## Ga3Al4P7 (R3m), neutral Ga vacancy (site 2 of 3), 42-atom cell, from the pure elements
r2SCAN results
remark: doubtful: it includes the strain energy of another functional's geometry
energy of formation: 5.08 eV